DFT results

| crystal | case | method | remark | segregation energy relative to a substitutional site in bulk Mo (negative = favorable segregation) [eV] |
|---|---|---|---|---|
| Bi at the Σ11 (332)[1-10] STGB in bcc Mo | solute swapped for a Mo atom 0.7 Å from the plane of the boundary, one per 0.93 nm² of boundary area | DFT (r2SCAN) | this method missed its lab check | -0.72 |